According to HSE12+SOC, a Ru_Ir center in Ti3IrO [Cmcm] (1 in 6) has a density of states N(E) averaged over approximately EF ± 0.4 eV of 0.377 states/eV per atom. According to r2SCAN+rVV10+SOC, Cd3SnPb2As3Sb3 [Cm] has a density of states N(E) averaged over approximately EF ± 0.4 eV of 0.139 states/eV per atom. According to MS2, HfV3 [Fm-3m] has a density of states N(E) averaged over approximately EF ± 0.4 eV of 1.721 states/eV per atom. At the DFT-r2SCAN level, a Va_Ti⁰ center in Ti2V3Fe [R-3m] (24-atom cell) shows a density of states N(E) averaged over approximately EF ± 0.4 eV of 1.099 states/eV per atom. According to DFT-HSE06, a Va_Ta⁰ center (next to 3 Mo and 11 Ta) in Ta7Mo [R-3m] (32-atom cell) has a density of states N(E) averaged over approximately EF ± 0.4 eV of 0.946 states/eV per atom. At the MS1 level, Si substituting for Sn in δ-AuSn [P63/mmc] (4.17% Si) (remark: doubtful) shows a density of states N(E) averaged over approximately EF ± 0.4 eV of 0.413 states/eV per atom. According to DFT-PBEsol, Cr2Nb2C3Si [P3m1] (remark: doubtful) has a density of states N(E) averaged over approximately EF ± 0.4 eV of 0.677 states/eV per atom, a spin polarisation of the electronic states near the Fermi level of 16.88 % and a max. atomic spin moment ms of 1.366 Bohr magnetons. According to DFT-r2SCAN, an As_Sb center in Mg3Pd4Sb [R-3m] (1 in 4) has a density of states N(E) averaged over approximately EF ± 0.4 eV of 0.295 states/eV per atom. At the DFT-HSE06 level, W2CoNi2Si4 [Imm2] shows a density of states N(E) averaged over approximately EF ± 0.4 eV of 0.314 states/eV per atom. According to optPBE-vdW, Hf3Ti4N7 [R-3m] has a density of states N(E) averaged over approximately EF ± 0.4 eV of 0.377 states/eV per atom. At the DFT-PBEsol level, a Va_Fe⁰ center in Sc5Fe2Cu [Fmmm] (32-atom cell) shows a density of states N(E) averaged over approximately EF ± 0.4 eV of 1.069 states/eV per atom. According to HSE12s, a Zn_Pt center in YPtPdIn [F-43m] (1 in 8) has a density of states N(E) averaged over approximately EF ± 0.4 eV of 0.398 states/eV per atom.